Simulation summary

RbKPdBr₄ [Pmmm], neutral vacant palladium site, cell size N_atoms = 28; r2SCAN meta-GGA; mean outward displacement of first-shell atoms from the defect site: -0.103 Å; largest atomic shift in the host crystal: 0.309 Å
alpha-Zn₃P₂, tungsten replacing zinc (site 1 of 3), substituted fraction x = 1/24; r2SCAN meta-GGA; ΔE_sub: 2.6 eV
BaCdOPo [P6₃mc], neutral vacant oxygen site, 32-atom simulation cell, with respect to the elemental phases; r2SCAN+D3(BJ)-ATM (remark: doubtful: it includes the strain energy of another functional's geometry); formation enthalpy: 3.7 eV
(110) ordered AgTe₀.₅S₀.₅ surface [Cmc2₁], t_film = 4.1 Å; sX-LDA; calculated min. direct gap: 2.231 eV
MgAgInSe₂S [Cm]; r2SCAN meta-GGA; bulk modulus B: 53 GPa
Mn4IrPt3Sn4 [P-43m]; optB88-vdW; electronic density of states near the Fermi level (within about 0.4 eV): 0.705 states/eV per atom; spin polarisation of the electronic states near the Fermi level: -22.98 %; largest local magnetic moment (spin contribution): 3.629 μ_B
Mg₄Pd₅Bi₄ [R3m], neutral magnesium self-interstitial, cell size N_atoms = 52; r2SCAN+SOC; electronic density of states near the Fermi level (within about 0.4 eV): 0.333 states/eV per atom
ZrSiO4 [I41/amd], B substituting for Si, 1 in 8; HSE06 hybrid DFT; ΔE_sub: 4.5 eV
TaNbC [P3m1]; PET-OMAD-S (machine-learned potential); C44: 67.01 GPa; isotropic Poisson ratio (VRH): 0.313
(311) fluorite-type PtSn₂ surface [Fm3̄m], t_film = 9.7 Å; DFT (PBEsol); electronic density of states near the Fermi level (within about 0.2 eV): 0.417 states/eV per atom
SrSnO₃ [P2₁/m]; r2SCAN meta-GGA; calculated width of the largest electronic gap close to E_F: 2.834 eV; calculated E_LUMO − E_HOMO: 2.834 eV [measured: SrSnO3 (Pnma): band gap 3.93 eV]
Pt₂PdTe₃Se₃ [P31m]; DFT-LDA (remark: doubtful: it includes the strain energy of another functional's geometry); E_f: -0.4 eV per atom
Hf₂TiSe₄Te₂ [Cm]; rVV10; E_f: -1.0 eV per atom
Cs₂SrMgBi₂ [P4̄m2], neutral copper interstitial, 24-atom simulation cell, with respect to the elemental phases; DFT-LDA (remark: doubtful: it includes the strain energy of another functional's geometry); formation enthalpy: 1.4 eV
Hf3Ti2C2N3 [Imm2], (010) surface, 6.7 Å film; HSE12; work function: 2.6 eV
Y₆AsBi₅ [C2/m]; r2SCAN meta-GGA; average distance from Bi to its 6 nearest neighbors: 3.147 Å